Calculated properties

RuO4 on Ir(111) precovered with 0.25 ML O in fcc sites, (2×2) cell, coverage 0.98 per nm², intact by r²SCAN+rVV10 (remark: a bond of the surface opens) => energy cost of deforming the surface to its adsorbed geometry 0.46 eV, deformation energy of the adsorbate 1.54 eV, adsorbate-surface interaction energy E_int at the adsorbed geometry -4.50 eV, dispersion component of the adsorption energy from the nonlocal correlation functional -0.56 eV, ΔE_ZPE on adsorption -0.01 eV, top harmonic vibrational wavenumber of the adsorbate 958 1/cm
CF4 adsorbed on Si0.5Ge0.5(100)-(2×1), with one Cl on each dimer atom, coverage 0.82 per nm², intact by r²SCAN+rVV10 (remark: one random arrangement of the alloy) => energy cost of deforming the surface to its adsorbed geometry 0.00 eV, deformation energy of the adsorbate 0.00 eV, adsorbate-surface interaction energy E_int at the adsorbed geometry -0.16 eV, dispersion component of the adsorption energy from the nonlocal correlation functional -0.11 eV, ΔE_ZPE on adsorption 0.01 eV, top harmonic vibrational wavenumber of the adsorbate 1240 1/cm